a-HfO2 (6.7 OH/nm²), C atom (in C12H29N3Ta; bonded to N and 3 C) of the adsorbed product of the step O-H* + Ta(NtBu)(NEt2)3 → O-Ta(NtBu)(NEt2)2* + HNEt2, coverage 0.84 per nm² by r2SCAN ΔSCF on r2SCAN+rVV10 geometries (remark: its lab check passed, but had no case like this; one small patch, and a learned potential made the glass; the product may have lower forms) -> EB(C 1s) (adsorbate-free surface E_vac = 0, calibrated to one experimental line) 290.06 eV
hydroxylated anatase TiO2 (001) facet with 4.7 singly coordinated OH groups per nm², C atom (in C8H24N4Ta; bonded to 3 H and N; one of 8 alike) of the adsorbed product of the step O-H* + Ta(NMe2)5 → O-Ta(NMe2)4* + HNMe2, coverage 0.78 per nm² by PBEsol ΔSCF on r2SCAN+rVV10 geometries (remark: its lab check passed, but had no case like this; the real surface's full reconstruction is left out; the product may have lower forms) -> EB(C 1s) (adsorbate-free surface E_vac = 0, calibrated to one experimental line) 291.23 eV
α-cristobalite SiO2(101) with 4.9 OCH3 per nm², surface C atom (bonded to 3 H, and to N of the adsorbate; 2.1 Å above the adsorbate-free surface's top heavy atom) beside reacted SiMe3(NMe2) (split into C3H9Si (on O) and C3H9N (with CH3 from the slab, with no bond to the surface)), coverage 0.61 per nm² by PBEsol ΔSCF on r2SCAN+rVV10 geometries (remark: its lab check passed, but had no case like this; other products may be lower) -> EB(C 1s) (adsorbate-free surface E_vac = 0, calibrated to one experimental line) 290.31 eV
a-Al2O3 (7.2 OH/nm²), C atom (bonded to 3 H and O; C-O 1.47 Å; one of 2 alike) of intact adsorbed SiPh(OMe)3, coverage 0.45 per nm² by HSE06 ΔSCF on r2SCAN+rVV10 geometries (remark: its lab check passed, but had no case like this; one small patch, and a learned potential made the glass; the surface is metastable, as it has a lower form) -> EB(C 1s) (adsorbate-free surface E_vac = 0, calibrated to one experimental line) 292.14 eV
bare Ru(0001), C atom (bonded to 3 H and N; one of 4 alike) of intact adsorbed Zr(NEtMe)4, coverage 0.63 per nm² by PBEsol ΔSCF on r2SCAN+rVV10 geometries (remark: its lab check passed, but had no case like this) -> C 1s binding energy (referenced to the Fermi level, calibrated to one measured line) 285.26 eV